With r2SCAN+U, we obtain for calcite-type ferric borate (600 K) a phonon frequency below which 50% of the heat is carried for a grain size of 100 nm of 145 cm-1 and a phonon frequency below which 90% of the heat is carried for a grain size of 100 nm of 305 cm-1. Calculations on YAgW2O8 in C2/m (600 K) with DFT (r2SCAN) yield a phonon frequency below which 50% of the heat is carried for a grain size of 100 nm of 100 cm-1 and a phonon frequency below which 90% of the heat is carried for a grain size of 100 nm of 720 cm-1.